DFT results

With PBE+D3(BJ), we obtain for MoNbS₄ in P-6m2 (+3% isotropic strain within the (0001) plane) a lowest optical phonon at the zone centre (negative if imaginary) of 26.44 cm⁻¹.

With DFT-r2SCAN, we obtain for NiZrSi₂ in Pmn2₁ (-1.6% isotropic strain within the (001) plane) a density of states within about 0.2 eV of the Fermi level of 0.284 states/eV per atom.

With DFT-PBEsol, we obtain for Cr₂WTaP₄ in Amm2 (P = 6 GPa) a density of states within about 0.2 eV of the Fermi level of 0.439 states/eV per atom.

Calculations on K2Be2AsP in P-6m2 with DFT-PBEsol (remark: doubtful) yield a mean electronic relative permittivity of 6.755.

With DFT (LDA), we obtain for Ba2ZrMoO6 in Fm-3m (remark: doubtful) a largest spin moment on one atom of 0.001 μB.

With rigid-ion Morse (force field), we obtain for ZnMgO₂ in Pm a volume of 11.9 Å³/atom.

Calculations on WPb₃S₆ in Fm-3m with DFT (LDA) (remark: doubtful) yield a density of states within about 0.2 eV of the Fermi level of 0.319 states/eV per atom.

Calculations on Sn₃Ag₁₂Sb in Pmm2 (+0.8% uniaxial deformation along [001]) with DFT-r2SCAN yield a density of states within about 0.4 eV of the Fermi level of 0.252 states/eV per atom, an energy relative to the unstrained cell of 0.224 meV/atom and a uniaxial stress, positive in tension of 0.485 GPa.